Computed values

* Rb2HOCl(010) surface (P21/m), t_film = 8.8 Å: SevenNet-l3i5 (machine-learned potential) specific surface energy 0.2 J/m2
* TaIr17Al54 (R3m): r²SCAN lattice constant a 12.84 Å, c 23.37 Å
* MgY2F8(001) surface (C2/m), t_film = 8.6 Å: HISS computed band gap 9.5 eV
* V4C2PS (P-6m2), neutral vanadium vacancy (Vac_V) (site 1 of 2), 32-atom host supercell: r2SCAN-L electronic DOS in a window of about ±0.4 eV centered on the Fermi energy 0.555 states/eV per atom
* ordered Zr0.5Ti0.5F3 (R-3m): r²SCAN (remark: doubtful: the cell isn't fully relaxed) electronic DOS in a window of about ±0.4 eV centered on the Fermi energy 0.329 states/eV per atom, largest local spin magnetic moment μ_spin 1.392 μ_B
* Sc2ZnAl3 (R-3m): LDA (VWN) electronic DOS in a window of about ±0.4 eV centered on the Fermi energy 0.698 states/eV per atom
* SrFeO2Cl (C2/m), neutral Fe vacancy (VFe), 30-atom host supercell: r²SCAN (remark: not the ground state) total spin moment m_s of the cell 22 μ_B, largest local spin magnetic moment μ_spin 3.819 μ_B
* Co2Pt2Ni5 (C2/m): rMS-RPBEl magnetic moment 0.9 μB per atom
* Be12Cd4Zn8Te23Br (P3m1): r²SCAN lattice constant a 8.371 Å, c 21.02 Å
* MgHgZn2Se4 (I-42m), Cu substituting for Zn, 1 in 8: r2SCAN+D4 (remark: doubtful) total spin moment m_s of the cell 0.379 μ_B, largest local spin magnetic moment μ_spin 0.139 μ_B
* AuGaS2 (Cc): PBEsol directional harmonic mean hole mass ⟨1/m_h*⟩⁻¹ 0.359 m0, Voigt–Reuss–Hill shear modulus 17.48 GPa, Hill-averaged Young's modulus 44.20 GPa, VRH Poisson's ratio 0.264, polycrystalline P-wave velocity 2.882 km s⁻¹
* BaNi2SnSb (P4/nmm): PBEsol+SOC electronic DOS in a window of about ±0.4 eV centered on the Fermi energy 0.725 states/eV per atom
* V4CoRu3 (Im-3m): PET-OMat-S (machine-learned potential) polycrystalline transverse sound velocity 2.872 km s⁻¹, Θ_D (elastic) 405.9 K
* Ca2ZnNAs (P4/mmm), Sb substitutional on As (SbAs), 1 out of 6: BEEF-vdW (remark: doubtful: it includes the strain energy of another functional's geometry) ΔE_sub 0.4 eV
* Ta2NbCN2 (Cm), W substituting for Ta (site 2 of 4), 1 in 12: r²SCAN electronic DOS in a window of about ±0.4 eV centered on the Fermi energy 0.375 states/eV per atom
* Zr3TaSe8 (C2/m), sheet, 1 layer: HSE06+D3(BJ) electronic DOS in a window of about ±0.2 eV centered on the Fermi energy 0.251 states/eV per atom
* MnAu5Cu6(001) surface (Immm), t_film = 11.8 Å: r²SCAN magnetic moment 0.4 μB per atom
* ZrPtSe2Te2 (P-3m1), neutral Pt vacancy (VPt), 24-atom host supercell: rVV10 electronic DOS in a window of about ±0.4 eV centered on the Fermi energy 0.461 states/eV per atom
* Mg3Zn4S5Se2 (R3m), Br substitutional on Se (BrSe) (next to 4 Mg), 1 out of 6: HSE06 computed ε(lowest unoccupied) − ε(highest occupied) 0.000 eV
* AuGaSe2(010) surface (Pna21), t_film = 4.3 Å: HSE06 EA 3.6 eV
* SrLa2CuAg5 (Amm2): r²SCAN formation enthalpy -0.3 eV per atom
* Ba2RhAgN (P4/mmm): HSE06 electronic DOS in a window of about ±0.4 eV centered on the Fermi energy 0.346 states/eV per atom
* TaMnTe2 (P21/c): r2SCAN+D3(BJ) electronic DOS in a window of about ±0.4 eV centered on the Fermi energy 0.624 states/eV per atom, Voigt–Reuss–Hill shear modulus 22.70 GPa, Hill-averaged Young's modulus 59.13 GPa, VRH Poisson's ratio 0.302
* Cs2PtSSe (Imm2), neutral Pt vacancy, 35-atom cell: r²SCAN mean outward displacement of first-shell atoms from the defect site 0.326 Å, greatest distance moved by any host atom 0.436 Å